Rh₃Ca₂As (R-3m, no. 166), gold substituting for rhodium, substitution level 1/12 by DFT-HSE06 → density of states within about 0.4 eV of the Fermi energy 0.354 states/eV per atom
gamma-TiAl (P4/mmm) by DFT-r2SCAN → density of states within about 0.4 eV of the Fermi energy 0.807 states/eV per atom
Mo₂W₅Ta (I4/mmm, no. 139), neutral molybdenum vacancy defect, supercell of 32 atoms by MS-PBEl → density of states within about 0.4 eV of the Fermi energy 0.498 states/eV per atom
HfAuZn4 (P6/mmm) by HSEsol → density of states within about 0.4 eV of the Fermi energy 0.303 states/eV per atom
Al₂RhRu₂Ta (P4mm, no. 99) by AM05 → density of states within about 0.4 eV of the Fermi energy 0.434 states/eV per atom
BiZrY (I4/mmm, no. 139), antimony substituting for bismuth, substitution level 1/10 by DFT (LDA) → density of states within about 0.4 eV of the Fermi energy 0.971 states/eV per atom
Al₅PtMg (P4/mmm, no. 123), neutral aluminum vacancy defect (12-fold site), supercell of 28 atoms by optB88-vdW → density of states within about 0.4 eV of the Fermi energy 0.366 states/eV per atom
GaFe₂Si (P4/mmm, no. 123), neutral iron vacancy defect, supercell of 32 atoms by DFT-PBEsol → density of states within about 0.4 eV of the Fermi energy 0.842 states/eV per atom, spin polarisation of the electronic states near the Fermi level -17.30 %, largest atomic spin magnetic moment 0.747 Bohr magnetons
Nb₄Ta₂As₃P₃ (P1, no. 1), hafnium substituting for niobium (site 3 of 4), substitution level 1/16 by DFT-r2SCAN → density of states within about 0.4 eV of the Fermi energy 0.285 states/eV per atom
Zn₂Rh₄Sc₂B (I4/mmm, no. 139) by DFT-r2SCAN → density of states within about 0.4 eV of the Fermi energy 0.342 states/eV per atom
In₂NiTe₄ (I-4, no. 82), antimony substituting for tellurium, substitution level 1/20 by optPBE-vdW → density of states within about 0.4 eV of the Fermi energy 0.710 states/eV per atom
Ti3Ta3C4Si2 (P-3m1), neutral C interstitial, 48-atom cell by DFT-r2SCAN → density of states within about 0.4 eV of the Fermi energy 0.309 states/eV per atom